Task: estimate the ωB97X-D3(BJ) result for an intermediate of the gas-phase ligand exchange Co(acac)2 + BCl3 → Co(acac)Cl + BCl2OC(CH3)(CHC(CH3)(O)) (quartet, with both the old and the new bonds; acac: acetylacetonate).
Answer: interatomic distance R(Co-O) for the bond cleaved during the reaction 2.01 angstrom, MBO(Co–O) for the bond broken during the reaction 0.55, interatomic distance R(B-Cl) for the bond cleaved during the reaction 1.92 angstrom, MBO(B–Cl) for the bond broken during the reaction 0.91, Co–Cl separation for the bond created by the reaction 2.40 angstrom and Mayer bond order of the new Co–Cl bond made by the reaction 0.47